Simulation summary

| Formula | Symmetry | System | Theory | Result |
|---|---|---|---|---|
| Cu₆TaVTe₈ (copper tantalum vanadium telluride) | P4̄m2 | neutral point defect Te_Cu (site 1 of 3), 32 atoms per supercell | DFT-PBEsol | total spin magnetic moment of the cell 1 μB; maximum spin magnetic moment on a single atom 0.635 μB |
| intermetallic Sr₄IrPd | C2/c | (001) facet, 9.6-Å-thick slab | DFT-PBEsol | WF 2.5 eV |
| KLi2As | Pmmn | Zn substituting for Li, 1 in 32 | DFT (r2SCAN) | cell parameter a 4.441 Å; unit-cell edge length b 6.638 Å; unit-cell edge length c 6.349 Å; mean distance between the dopant and its 6 nearest neighbours 2.652 Å; change in cell volume per atom 0.566 % |
| intermetallic Ba₂Ca₇ | P3̄1m | - | DFT (r2SCAN) | cell volume per atom 47 Å³ per atom |